tetragonal BaO₃Ti, lanthanum substitutional on titanium by DFT-r2SCAN (remark: the perfect host is probably unstable at 0 K) -> Bader charge of the La atom (defect charge +1) 2.06 e